Within r2SCAN on HSE06 geometries, the Fe_Zr defect in monoclinic ZrO2 (charge 0, spin 2, about C1 symmetry, nucleus: O with 1 Fe at 1.82 Å and 2 Zr at 2.15 to 2.20 Å, 1.82 Å from the atom with the most spin) (remark: the ground state is unsure) is found to have a nuclear quadrupole coupling constant of ¹⁷O of -5.00 MHz and an integrated spin magnetization in the atom's Voronoi volume of 0.111 electrons. C on O's site next to C on O's site in α-quartz SiO2 (P3221) (charge -1, spin 1/2, about C1 symmetry, nucleus: O with 2 Si at 1.59 to 1.63 Å, 3.66 Å from the atom with the most spin) was studied in r2SCAN on HSE06 geometries, where its nuclear quadrupole coupling constant of ¹⁷O equals -5.21 MHz and its integrated spin magnetization in the atom's Voronoi volume equals 0.016 electrons. Within PBEsol on HSE06 geometries, a vacancy of Y in cubic Y2O3 (Ia-3) (charge 0, spin 1/2, on the Y site with 6 O at a mean 2.28 Å, about C2 symmetry, nucleus: O with 1 O at 1.32 Å and 2 Y at 2.57 to 2.61 Å, with the most spin, mean of 2 alike) (remark: the sign means little, as η is near 1) is found to have a nuclear quadrupole coupling constant of ¹⁷O of 13.8 MHz. Within r2SCAN on HSE06 geometries, the V_Hf defect in baddeleyite-type HfO2 (charge -3, spin 1/2, about C1 symmetry, nucleus: O with 2 Hf at 2.05 to 2.09 Å and 1 O at 2.20 Å, with the most spin) (remark: this charge is never the stable one) is found to have a nuclear quadrupole coupling constant of ¹⁷O of -12.1 MHz and an integrated spin magnetization in the atom's Voronoi volume of 0.745 electrons. The P_O defect in monoclinic InGaZnO4 (P2/m) (Ga and Zn ordered in rows, charge +2, spin 1/2, on the O site with 2 Ga and 2 Zn at a mean 2.03 Å, about C1 symmetry, nucleus: O with 1 P at 1.61 Å and 1 In at 2.20 Å, 1.61 Å from the atom with the most spin) was studied in PBEsol on HSE06 geometries (remark: this charge is never the stable one; the sign means little, as η is near 1), where its nuclear quadrupole coupling constant of ¹⁷O equals -5.84 MHz. Within r2SCAN on HSE06 geometries, a vacancy of O in hexagonal La2O3 (P-3m1) (charge -1, spin 1/2, on the O site with 6 La at a mean 2.73 Å, about C3v symmetry, nucleus: O with 4 La at 2.31 to 2.42 Å, 2.42 Å from the atom with the most spin, mean of 3 alike) (remark: this charge is never the stable one; the defect's images may have set the spin's place) is found to have a nuclear quadrupole coupling constant of ¹⁷O of 0.99 MHz and an integrated spin magnetization in the atom's Voronoi volume of 0.065 electrons. The N_O defect in tetragonal HfSiO4 (I4_1/amd) (charge 0, spin 1/2, about Cs symmetry, nucleus: O with 1 Si at 1.62 Å and 2 Hf at 2.11 to 2.26 Å, 2.81 Å from the atom with the most spin, mean of 2 alike) was studied in DD-PBE0 on HSE06 geometries (remark: the sign means little, as η is near 1), where its nuclear quadrupole coupling constant of ¹⁷O equals 2.70 MHz. The N_O defect in anatase TiO2 (charge 0, spin 1/2, about C2v symmetry, nucleus: O with 3 Ti at 1.93 to 1.99 Å, 2.75 Å from the atom with the most spin, mean of 4 alike) was studied in r2SCAN on HSE06 geometries (remark: this charge is never the stable one), where its nuclear quadrupole coupling constant of ¹⁷O equals -0.80 MHz and its integrated spin magnetization in the atom's Voronoi volume equals 0.039 electrons. Within DFT-HSE06, the Co_Ga defect in β-Ga2O3 (C2/m) (charge -1, spin 3/2, on the Ga site with 6 O at a mean 2.00 Å, about Cs symmetry, nucleus: O with 2 Ga at 1.80 to 1.89 Å and 1 Co at 2.05 Å, 2.05 Å from the atom with the most spin, mean of 2 alike) (remark: the sign means little, as η is near 1) is found to have a nuclear quadrupole coupling constant of ¹⁷O of -4.41 MHz and an asymmetry of the EFG tensor of 0.92. Within r2SCAN on HSE06 geometries, O_i-Zn_Si in Si (charge -1, spin 1/2, about Cs symmetry, nucleus: O with 2 Si at 1.63 Å, part of the defect, 1.63 Å from the atom with the most spin) is found to have a nuclear quadrupole coupling constant of ¹⁷O of -5.06 MHz and an integrated spin magnetization in the atom's Voronoi volume of 0.043 electrons. A vacancy of O next to a vacancy of Zn in wurtzite ZnO (P63mc) (charge +2, spin 1, about Cs symmetry, nucleus: O with 3 Zn at 2.00 to 2.01 Å, with the most spin, mean of 2 alike) was studied in r2SCAN on HSE06 geometries, where its nuclear quadrupole coupling constant of ¹⁷O equals -6.88 MHz and its integrated spin magnetization in the atom's Voronoi volume equals 0.568 electrons. Within PBEsol on HSE06 geometries, the V_In defect in cubic In2O3 (charge 0, spin 1/2, on the In site with 6 O at a mean 2.19 Å, about C2 symmetry, nucleus: O with 1 O at 1.31 Å and 1 In at 2.47 Å, with the most spin, mean of 2 alike) (remark: the sign means little, as η is near 1) is found to have a nuclear quadrupole coupling constant of ¹⁷O of -13.5 MHz. N_O-N_O in alpha-Al2O3 (R-3c) (charge +1, spin 1/2, about C1 symmetry, nucleus: O with 4 Al at 1.85 to 2.00 Å, 2.68 Å from the atom with the most spin) was studied in r2SCAN on HSE06 geometries, where its nuclear quadrupole coupling constant of ¹⁷O equals 2.14 MHz and its integrated spin magnetization in the atom's Voronoi volume equals 0.027 electrons. H_i-O_N in sinoite (Si2N2O) (charge +1, spin 1/2, about C1 symmetry, nucleus: O with 2 Si at 1.62 to 1.63 Å, 2.81 Å from the atom with the most spin) was studied in r2SCAN on HSE06 geometries (remark: this charge is never the stable one), where its nuclear quadrupole coupling constant of ¹⁷O equals -5.13 MHz and its integrated spin magnetization in the atom's Voronoi volume equals 0.005 electrons. Within r2SCAN on HSE06 geometries, the Fe_Hf defect in monoclinic HfZrO4 (Pc) (polar orthorhombic phase, Hf and Zr in alternate (001) planes, charge 0, spin 3, about C1 symmetry, nucleus: O with 2 Zr at 2.02 to 2.15 Å and 1 Fe at 2.03 Å, 2.03 Å from the atom with the most spin) (remark: a lower, rearranged state exists; the sign means little, as η is near 1) is found to have a nuclear quadrupole coupling constant of ¹⁷O of -2.03 MHz. The N_O defect in rutile SnO2 (charge +3, spin 1, about C1 symmetry, nucleus: O with 3 Sn at 2.06 to 2.15 Å, 2.7 Å from the atom with the most spin) was studied in r2SCAN on HSE06 geometries (remark: this charge is never the stable one), where its nuclear quadrupole coupling constant of ¹⁷O equals 6.45 MHz and its integrated spin magnetization in the atom's Voronoi volume equals 0.058 electrons.